Calculated properties

S4O12 (space group P-421c) (scheme: MBD, parts: molecules) was studied in HSE06 without dispersion (on r2SCAN+D4's structures), where its E_latt (HSE06, no vdW correction) equals -1.8 kJ mol⁻¹.